According to r2SCAN+rVV10, the reaction N(surface) + 1/2 O2(g) → O(surface) + 1/2 N2(g) on initially bare NbN(100), after replacing 1.3 N per nm² by O (0.78 nm² cell) (remark: not checked against measurements; a rebuilt layer, which a real surface needn't reach) has a mean reaction energy between zero coverage and this coverage of -1.76 eV.
According to DD-r2SCAN, the H_i–Y_Zr pair in ordered Hf0.5Zr0.5O2 (Pc, #7) (total magnetic moment 1 μB for q = -1 and 0 μB for q = -2, metastable configuration at q = -1) (remark: one charge is never the lowest (negative U)) has a (1-/2-) charge transition level above the VBM of 2.81 eV and a (1-/2-) charge transition level below the CBM of 3.52 eV.
At the HSE06 on r2SCAN+rVV10 geometries level, 2H-MoS2 (P63/mmc) with 6.25% of the S atoms replaced by I (2.3×10²¹ cm⁻³) (bulk layered compound, periodic impurities in the neutral charge state, lattice vectors from r2SCAN+rVV10 before doping, SOC off) (remark: this method missed its lab check) shows a c-axis electron conductivity mass of the pristine host under equivalent rigid-band n-type doping of 1.24 m_e and an optical effective mass for E ⊥ c (pure host, rigid bands, equal electron count) of 0.636 m_e.
According to LDA on r2SCAN+rVV10 geometries, a free-standing (111) film of 5 cation layers cut from rhombohedral (R3) HfO2 (indexed on a 5.1 × 5.1 × 5.1 Å cell, with 2 × (O replaced by 2 F) on each face per 44 Å² cell, faces named by its polarization as cut) (remark: not checked against measurements) has a relative energy of the parent bulk polymorph, referenced to bulk monoclinic P21/c of 182.9 meV per cation.
According to r2SCAN-D4//ωB97X-D3(BJ), the gas-phase dissociative electron attachment e⁻ + ScCl3(SMe2) → ScCl2(SMe2)⁻ (as loosely held pieces) + Cl (remark: not checked against measurements; another form is lower in this method) has an E_th (thermochemical, 0 K) of 4.96 eV.
According to transition-state theory on r2SCAN+rVV10, the ligand transfer F* + SiHCl(CH3)2 → Cl* + SiHF(CH3)2, which hands Cl to a top Hf atom (originally bonded to 6 F) on a-HfOF2 (lateral cell area of 1.39 nm²) (remark: this method missed its lab check on barriers; a higher saddle may lie on the way; one site of one small amorphous model; the barrier may be largely the molecule's release from another site) has a log10 of the reaction rate per free site (s⁻¹) from the gas at 1 Torr and 150 °C of -1.3, a log10 of the reaction rate per free site (s⁻¹) from the gas at 1 Torr and 250 °C of -1.0, a log10 of the reaction rate per free site (s⁻¹) from the gas at 1 Torr and 350 °C of -0.8, a log10 of the rate coefficient in s⁻¹ for crossing the activation barrier from the adsorbed state, 150 °C of -0.2, a log10 of the rate coefficient in s⁻¹ for crossing the activation barrier from the adsorbed state, 250 °C of 2.2 and a log10 of the rate coefficient in s⁻¹ for crossing the activation barrier from the adsorbed state, 350 °C of 3.7.
According to HSE06 hybrid DFT, the C_B–C_B pair in h-BN (P6_3/mmc, #194) (at the measured lattice, charge +1, spin 1/2, about C2v symmetry, nucleus: B with 3 N at 1.42 to 1.52 Å, 2.49 Å from the atom with the most spin) has a nuclear quadrupole coupling constant of ¹¹B of 3.46 MHz, an EFG asymmetry (V_xx − V_yy)/V_zz of 0.56, a net unpaired spin inside the atomic Voronoi polyhedron of 0.002 electrons and a p-projected spin magnetization within the atom's PAW sphere of 0.002 electrons.
At the DD-RSH-CAM level, the point defect Rh_Zn in ordered Mg0.5Zn0.5O (Pmc2_1, #26) (alloy with ordered site occupancies) (remark: a further charge may be stable) shows a highest stable defect charge state of 3 e and a minimum stable charge q_min of -1 e.